First-principles data

With HSE06@PBE, we obtain for ordered InTe<sub>0.25</sub>Se<sub>0.5</sub>S<sub>0.25</sub> (space group No. 156) a calculated largest E<sub>g</sub> near the Fermi energy of 0.755 eV and a calculated ε(lowest unoccupied) − ε(highest occupied) of 0.755 eV.
With r²SCAN, we obtain for neutral antisite tellurium on the copper sublattice (Te<sub>Cu</sub>) in Na<sub>2</sub>Cu<sub>2</sub>TeO<sub>6</sub> (space group No. 12) (supercell size: 33 atoms) (remark: doubtful: the moment doesn't fit the electron count, so bands are partly filled on this k-mesh) a calculated largest E<sub>g</sub> near the Fermi energy of 0.844 eV and a calculated ε(lowest unoccupied) − ε(highest occupied) of 0.000 eV.